Simulation summary

* gas-phase reaction ZnCl2(NH3) → ZnCl2 + NH3: a collision-limit estimate on ωB97M(2)//PBE0-D3(BJ) (remark: not checked against measurements) upper bound on log10(k∞/s⁻¹) at 200 °C 6.0, upper bound on log10(k∞/s⁻¹) at 300 °C 7.6, upper bound on log10(k∞/s⁻¹) at 400 °C 8.7
* the gas-phase reaction InHBr2 → InHBr + Br: a collision-limit estimate on r²SCAN-D4//PBE0-D3(BJ) (remark: not checked against measurements) upper bound on log10(k∞/s⁻¹) at 200 °C -19.4, upper bound on log10(k∞/s⁻¹) at 300 °C -13.1, upper bound on log10(k∞/s⁻¹) at 400 °C -8.7
* gas-phase reaction Bi(nPr)3 → Bi(nPr)2 + nPr: a collision-limit estimate on ωB97M(2)//PBE0-D3(BJ) (remark: not checked against measurements) upper bound on log10(k∞/s⁻¹) at 200 °C -2.5, upper bound on log10(k∞/s⁻¹) at 300 °C 1.5, upper bound on log10(k∞/s⁻¹) at 400 °C 4.4
* gas-phase reaction SnMe3F → SnMe3 + F: a collision-limit estimate on CCSD(T)//PBE0-D3(BJ) (remark: not checked against measurements) upper bound on log10(k∞/s⁻¹) at 200 °C -40.1, upper bound on log10(k∞/s⁻¹) at 300 °C -30.1, upper bound on log10(k∞/s⁻¹) at 400 °C -23.1
* the gas-phase reaction Ta(CH2SiMe3)Cl4 → TaCl4 + CH2SiMe3: a collision-limit estimate on ωB97M(2)//PBE0-D3(BJ) (remark: not checked against measurements) upper bound on log10(k∞/s⁻¹) at 200 °C -7.4, upper bound on log10(k∞/s⁻¹) at 300 °C -2.4, upper bound on log10(k∞/s⁻¹) at 400 °C 1.0
* gas-phase reaction BMe(NMe2)2 → B(NMe2)2 + Me: a collision-limit estimate on ωB97M-V//PBE0-D3(BJ) (remark: not checked against measurements) upper bound on log10(k∞/s⁻¹) at 200 °C -28.7, upper bound on log10(k∞/s⁻¹) at 300 °C -20.4, upper bound on log10(k∞/s⁻¹) at 400 °C -14.6
* gas-phase reaction AlMe2(NHMe) → AlMe2 + NHMe: a collision-limit estimate on PBE0-D3(BJ) (remark: not checked against measurements) upper bound on log10(k∞/s⁻¹) at 200 °C -25.7, upper bound on log10(k∞/s⁻¹) at 300 °C -18.0, upper bound on log10(k∞/s⁻¹) at 400 °C -12.5
* gas-phase reaction Si2H6 → SiH2(SiH3) + H: a collision-limit estimate on r²SCAN-D4//PBE0-D3(BJ) (remark: not checked against measurements) upper bound on log10(k∞/s⁻¹) at 200 °C -21.5, upper bound on log10(k∞/s⁻¹) at 300 °C -14.7, upper bound on log10(k∞/s⁻¹) at 400 °C -9.9
* gas-phase reaction Ti(OMe)4(py) → Ti(OMe)4 + pyridine, py: pyridine: a collision-limit estimate on r²SCAN-D4//PBE0-D3(BJ) (remark: not checked against measurements; at the collision or kT/h limit) upper bound on log10(k∞/s⁻¹) at 200 °C 13.0
* the gas-phase reaction TiCp2(NEtMe)2 → TiCp2(NEtMe) + NEtMe: a collision-limit estimate on ωB97M-V//PBE0-D3(BJ) (remark: not checked against measurements) upper bound on log10(k∞/s⁻¹) at 200 °C 3.6, upper bound on log10(k∞/s⁻¹) at 300 °C 6.6, upper bound on log10(k∞/s⁻¹) at 400 °C 8.8
* the gas-phase reaction BH2(NH2) → BH2 + NH2: a collision-limit estimate on CCSD(T)//PBE0-D3(BJ) (remark: not checked against measurements) upper bound on log10(k∞/s⁻¹) at 200 °C -46.0, upper bound on log10(k∞/s⁻¹) at 300 °C -34.8, upper bound on log10(k∞/s⁻¹) at 400 °C -26.8
* gas-phase reaction LaCp2I → LaCp2 + I: a collision-limit estimate on ωB97M(2)//PBE0-D3(BJ) (remark: not checked against measurements) upper bound on log10(k∞/s⁻¹) at 200 °C -28.4, upper bound on log10(k∞/s⁻¹) at 300 °C -20.7, upper bound on log10(k∞/s⁻¹) at 400 °C -15.3
* gas-phase reaction [Ge(OiPr)2]2 → 2 Ge(OiPr)2: a collision-limit estimate on r²SCAN-D4//PBE0-D3(BJ) (remark: not checked against measurements) upper bound on log10(k∞/s⁻¹) at 200 °C 10.2, upper bound on log10(k∞/s⁻¹) at 300 °C 12.1
* gas-phase reaction SnH2Cl2 → SnHCl2 + H: a collision-limit estimate on r²SCAN-D4//PBE0-D3(BJ) (remark: not checked against measurements) upper bound on log10(k∞/s⁻¹) at 200 °C -14.4, upper bound on log10(k∞/s⁻¹) at 300 °C -9.0, upper bound on log10(k∞/s⁻¹) at 400 °C -5.1
* gas-phase reaction SiF2Cl2 → SiF2Cl + Cl: a collision-limit estimate on ωB97M-V//PBE0-D3(BJ) (remark: not checked against measurements) upper bound on log10(k∞/s⁻¹) at 200 °C -36.2, upper bound on log10(k∞/s⁻¹) at 300 °C -26.8, upper bound on log10(k∞/s⁻¹) at 400 °C -20.3
* the gas-phase reaction ZnCl(NiPr2) → ZnCl + NiPr2: a collision-limit estimate on CCSD(T)//PBE0-D3(BJ) (remark: not checked against measurements) upper bound on log10(k∞/s⁻¹) at 200 °C -17.0, upper bound on log10(k∞/s⁻¹) at 300 °C -10.8, upper bound on log10(k∞/s⁻¹) at 400 °C -6.5
* gas-phase reaction SbH2(NEtMe) → SbH2 + NEtMe: a collision-limit estimate on PBE0-D3(BJ) (remark: not checked against measurements) upper bound on log10(k∞/s⁻¹) at 200 °C -2.2, upper bound on log10(k∞/s⁻¹) at 300 °C 1.4, upper bound on log10(k∞/s⁻¹) at 400 °C 4.0
* gas-phase reaction Si(NMe2)2(OiPr)2 → Si(NMe2)2(OiPr) + OiPr: a collision-limit estimate on r²SCAN-D4//PBE0-D3(BJ) (remark: not checked against measurements) upper bound on log10(k∞/s⁻¹) at 200 °C -32.4, upper bound on log10(k∞/s⁻¹) at 300 °C -23.0, upper bound on log10(k∞/s⁻¹) at 400 °C -16.4
* gas-phase reaction Zr(SiH3)(OMe)3 → Zr(SiH3)(OMe)2 + OMe: a collision-limit estimate on ωB97M-V//PBE0-D3(BJ) (remark: not checked against measurements) upper bound on log10(k∞/s⁻¹) at 200 °C -35.4, upper bound on log10(k∞/s⁻¹) at 300 °C -25.9, upper bound on log10(k∞/s⁻¹) at 400 °C -19.1
* gas-phase reaction SnCl(OiPr)3 → Sn(OiPr)3 + Cl: a collision-limit estimate on PBE0-D3(BJ) (remark: not checked against measurements) upper bound on log10(k∞/s⁻¹) at 200 °C -23.5, upper bound on log10(k∞/s⁻¹) at 300 °C -16.5, upper bound on log10(k∞/s⁻¹) at 400 °C -11.6
* gas-phase reaction CuCp(N2) → CuCp + N2: a collision-limit estimate on PBE0-D3(BJ) (remark: not checked against measurements) upper bound on log10(k∞/s⁻¹) at 200 °C 4.4, upper bound on log10(k∞/s⁻¹) at 300 °C 6.7, upper bound on log10(k∞/s⁻¹) at 400 °C 8.3
* the gas-phase reaction GeMe2(OH)2 → GeMe(OH)2 + Me: a collision-limit estimate on r²SCAN-D4//PBE0-D3(BJ) (remark: not checked against measurements) upper bound on log10(k∞/s⁻¹) at 200 °C -15.0, upper bound on log10(k∞/s⁻¹) at 300 °C -9.1, upper bound on log10(k∞/s⁻¹) at 400 °C -5.0
* gas-phase reaction AlMe3(CO) → AlMe3 + CO: a collision-limit estimate on ωB97M-V//PBE0-D3(BJ) (remark: not checked against measurements; at the collision or kT/h limit) upper bound on log10(k∞/s⁻¹) at 200 °C 13.0
* gas-phase reaction WBr5 → WBr4 + Br: a collision-limit estimate on ωB97M-V//PBE0-D3(BJ) (remark: not checked against measurements; spin-orbit coupling is treated only roughly) upper bound on log10(k∞/s⁻¹) at 200 °C -2.3, upper bound on log10(k∞/s⁻¹) at 300 °C 1.0, upper bound on log10(k∞/s⁻¹) at 400 °C 3.2
* the gas-phase reaction AlMe2Cl(PH3) → AlMe2Cl + PH3: a collision-limit estimate on ωB97M-V//PBE0-D3(BJ) (remark: not checked against measurements; at the collision or kT/h limit) upper bound on log10(k∞/s⁻¹) at 400 °C 13.1
* the gas-phase reaction [InCl3]2 → 2 InCl3: a collision-limit estimate on ωB97M-V//PBE0-D3(BJ) (remark: not checked against measurements) upper bound on log10(k∞/s⁻¹) at 200 °C 4.6, upper bound on log10(k∞/s⁻¹) at 300 °C 7.0, upper bound on log10(k∞/s⁻¹) at 400 °C 8.7
* gas-phase reaction Co(MeCp)(C4H6) → Co(MeCp) + butadiene, C4H6: butadiene: a collision-limit estimate on ωB97M-V//PBE0-D3(BJ) (remark: not checked against measurements; unsure, as CCSD(T) disagrees) upper bound on log10(k∞/s⁻¹) at 200 °C -4.2, upper bound on log10(k∞/s⁻¹) at 300 °C 0.2, upper bound on log10(k∞/s⁻¹) at 400 °C 3.2
* the gas-phase reaction RhCp(C2H4)(CO) → RhCp(CO) + C2H4: a collision-limit estimate on ωB97M-V//PBE0-D3(BJ) (remark: not checked against measurements; a ground state's spin is unsure) upper bound on log10(k∞/s⁻¹) at 200 °C -2.0, upper bound on log10(k∞/s⁻¹) at 300 °C 1.6, upper bound on log10(k∞/s⁻¹) at 400 °C 4.1
* gas-phase reaction W(OiPr)5 → W(OiPr)4 + OiPr: a collision-limit estimate on r²SCAN-D4//PBE0-D3(BJ) (remark: not checked against measurements) upper bound on log10(k∞/s⁻¹) at 200 °C -16.0, upper bound on log10(k∞/s⁻¹) at 300 °C -9.7, upper bound on log10(k∞/s⁻¹) at 400 °C -5.3
* the gas-phase reaction ScCp2(hmds) → ScCp2 + hmds, hmds: bis(trimethylsilyl)amido: a collision-limit estimate on ωB97M(2)//PBE0-D3(BJ) (remark: not checked against measurements) upper bound on log10(k∞/s⁻¹) at 200 °C -25.2, upper bound on log10(k∞/s⁻¹) at 300 °C -17.0, upper bound on log10(k∞/s⁻¹) at 400 °C -11.2
* gas-phase reaction InEt3 → InEt2 + Et: a collision-limit estimate on ωB97M-V//PBE0-D3(BJ) (remark: not checked against measurements) upper bound on log10(k∞/s⁻¹) at 200 °C -6.8, upper bound on log10(k∞/s⁻¹) at 300 °C -2.1, upper bound on log10(k∞/s⁻¹) at 400 °C 1.2
* the gas-phase reaction LaCp3(NH3) → LaCp3 + NH3: a collision-limit estimate on CCSD(T)//PBE0-D3(BJ) (remark: not checked against measurements) upper bound on log10(k∞/s⁻¹) at 200 °C 8.3, upper bound on log10(k∞/s⁻¹) at 300 °C 9.8, upper bound on log10(k∞/s⁻¹) at 400 °C 10.8